DFT results

## wurtzite GaN (P63mc), Mg on Ga's site next to Mn on Ga's site, charge -1, spin 2, about Cs symmetry, nucleus: N with 1 Mn at 1.89 Å, 2 Ga at 1.92 Å and 1 Mg at 2.09 Å, 1.89 Å from the atom with the most spin
hybrid DFT (HSE06) results
isotropic ¹⁴N hfcc: -1.63 MHz
¹⁴N anisotropic hyperfine constant b (A∥ = a + 2b): -2.12 MHz
C_Q(¹⁴N): -1.64 MHz
η_Q: 0.47
net spin within the atom's Voronoi cell: -0.077 electrons
s-orbital spin population in the atom's PAW sphere: -0.004 electrons

## wurtzite AlN (P63mc), Ca on Al's site next to O on N's site, charge +1, spin 1/2, about C1 symmetry, nucleus: N with 4 Al at 1.86 to 1.90 Å, 2.8 Å from the atom with the most spin
r2SCAN on HSE06 geometries results
remark: in a test radical the isotropic part was over 25% off the all-electron value
isotropic ¹⁴N hfcc: 5.18 MHz
¹⁴N anisotropic hyperfine constant b (A∥ = a + 2b): 3.91 MHz

## beta-Si3N4, Bi substituting for Si, charge -2, spin 1/2, about Cs symmetry, nucleus: N with 2 Si at 1.67 Å and 1 Bi at 2.17 Å, 2.17 Å from the atom with the most spin
PBEsol on HSE06 geometries results
isotropic ¹⁴N hfcc: -1.15 MHz
¹⁴N anisotropic hyperfine constant b (A∥ = a + 2b): 1.08 MHz
C_Q(¹⁴N): -1.38 MHz
net spin within the atom's Voronoi cell: 0.019 electrons

## ordered Hf0.5Zr0.5O2 (Pc), complex formed by N substituting for O and W substituting for Hf, polar orthorhombic phase, Hf and Zr in alternate (001) planes, charge -1, spin 1, on the O site with 2 Hf and 2 Zr at a mean 2.19 Å, about C1 symmetry, nucleus: N with 1 W at 2.05 Å, 2 Zr at 2.09 to 2.18 Å and 1 Hf at 2.19 Å, part of the defect, 2.05 Å from the atom with the most spin
r2SCAN on HSE06 geometries results
remark: in a test radical the isotropic part was over 25% off the all-electron value
isotropic ¹⁴N hfcc: 0.24 MHz
¹⁴N anisotropic hyperfine constant b (A∥ = a + 2b): -0.96 MHz

## h-BN (P63/mmc), complex formed by C substituting for B and a B vacancy, at the measured lattice, charge 0, spin 1, about Cs symmetry, nucleus: N with 1 C at 1.30 Å and 1 B at 1.45 Å, 2.77 Å from the atom with the most spin
DD-PBE0 on HSE06 geometries results
remark: not fully relaxed
isotropic ¹⁴N hfcc: 37.3 MHz
¹⁴N anisotropic hyperfine constant b (A∥ = a + 2b): 5.41 MHz
C_Q(¹⁴N): -2.52 MHz
net spin within the atom's Voronoi cell: 0.212 electrons

## InGaZnO4 (P2/m), N on O's site next to N on O's site, Ga and Zn ordered in rows, charge +1, spin 1/2, on the O site with 2 Ga and 2 Zn at a mean 1.99 Å and the O site with 2 Ga and 2 Zn at a mean 1.99 Å, about C2h symmetry, nucleus: N with 1 N at 1.39 Å, 1 Ga at 1.85 Å and 2 Zn at 2.27 to 2.29 Å, part of the defect and with the most spin, mean of 2 alike
DD-PBE0 on HSE06 geometries results
isotropic ¹⁴N hfcc: 16.4 MHz
¹⁴N anisotropic hyperfine constant b (A∥ = a + 2b): 21.5 MHz
net spin within the atom's Voronoi cell: 0.414 electrons

## θ-Al2O3, complex formed by N substituting for O and an Al vacancy, charge -1, spin 1/2, on the Al site with 4 O at a mean 1.77 Å and the O site with 3 Al at a mean 1.79 Å, about C1 symmetry, nucleus: N with 1 O at 1.35 Å and 2 Al at 1.89 to 2.02 Å, part of the defect and with the most spin
PBEsol on HSE06 geometries results
remark: this charge is never the stable one
isotropic ¹⁴N hfcc: 13.1 MHz
¹⁴N anisotropic hyperfine constant b (A∥ = a + 2b): 27.7 MHz
C_Q(¹⁴N): -5.46 MHz
net spin within the atom's Voronoi cell: 0.538 electrons

## sinoite (Si2N2O), complex formed by a N-on-O antisite and an O-on-N antisite, charge +1, spin 1/2, about C1 symmetry, nucleus: N with 3 Si at 1.70 to 1.74 Å, 2.68 Å from the atom with the most spin
DD-PBE0 on HSE06 geometries results
isotropic ¹⁴N hfcc: 8.31 MHz
¹⁴N anisotropic hyperfine constant b (A∥ = a + 2b): 2.89 MHz
C_Q(¹⁴N): -2.13 MHz
net spin within the atom's Voronoi cell: 0.049 electrons